DFT results

Within SevenNet-0 (machine-learned potential), BaSrTiRuO₆ (space group F-43m) is found to have a heat of formation of -2.5 eV per atom.
Within DFT-PBEsol, a neutral P antisite on the Co site (PCo) in KH₂CoPO₅ (space group Pmn2₁) (40-atom cell, μi = μi(pure element)) is found to have a formation energy of 0.4 eV.
EuPdGe₃ (space group I4mm) was studied in HISS, where its theoretical VBM–CBM gap equals 0.0 eV.
Within DFT-PBEsol, ordered CdS₀.₅Se₀.₅ (11-20) (space group P3m1) (4.2 Å thick film) is found to have an IP of 6.0 eV.
Within DFT (LDA), the (110) surface of Ti4Ga5Sn (space group P4/m) (17.9 Å film) is found to have a mean density of states in a window of roughly ±0.2 eV centred on EF of 0.739 states/eV per atom.
Within HISS, neutral interstitial O (Oᵢ) in manganese(IV) oxide (space group Pnnm) (24 atoms per supercell) is found to have a net spin magnetic moment per cell of 0.000 μB and a largest on-site spin moment of 2.702 μB.
A neutral Ni-site vacancy (VNi) in Sc₂NiAl (space group Pmm2) (32-atom cell, μi = μi(pure element)) was studied in DFT-PBEsol, where its formation energy equals 1.6 eV.
ordered ThTlAuSe₀.₅S₂.₅ (space group Amm2) was studied in DFT-PBEsol, where its crystal density equals 8.306 g cm⁻³, its mean NN distance equals 2.662 Å, its unit cell dimension a equals 10.62 Å, its lattice parameter b equals 4.120 Å, its unit-cell parameter c equals 13.76 Å and its mean nearest-neighbour (NN) distance of selenium for a coordination number of 3 equals 2.766 Å.
Pt₄AgCu₅ (101) (space group P4/mmm) (8.1 Å thick film) was studied in DFT-HSE06, where its mean density of states in a window of roughly ±0.2 eV centred on EF equals 0.340 states/eV per atom.
The (001) surface of Y4RhNi (space group C2/c) (10.1 Å film) was studied in r2SCAN+rVV10, where its electron work function equals 3.0 eV.
Within vdW-DF2, the (001) surface of Ta2AlO6 (space group P42/mnm) (8.9 Å film) (remark: doubtful: it includes the strain energy of another functional's geometry) is found to have a surface energy per unit area of 2.1 J/m².
A 2D sheet of ScInS₃ was studied in DFT-HSE06, where its unit cell dimension a equals 3.853 Å, its lattice parameter b equals 6.512 Å and its thickness between the outermost atoms equals 7.413 Å.
Within MACE-MPA-0 (machine-learned potential), a neutral Sr-site vacancy (VSr) in Sr₂HfSnO₆ (space group P2₁/c) (40-atom cell, μi = μi(pure element)) is found to have a formation energy of 7.5 eV.
Y₃NiGa₃Si₂ (10-10) (space group P-62m) (5.9 Å thick film) was studied in HSEsol, where its theoretical VBM–CBM gap equals 0.0 eV.
Within DFT-r2SCAN, BaZrPd₂Sb₂ (10-10) (space group P-3m1) (11.8 Å thick film) is found to have a mean density of states in a window of roughly ±0.2 eV centred on EF of 0.339 states/eV per atom.
CdHg₂Se₂Te (100) (space group Cmc2₁) (6.6 Å thick film) was studied in DFT-HSE06 (remark: doubtful: it includes the strain energy of another functional's geometry), where its surface energy per unit area equals 0.1 J/m².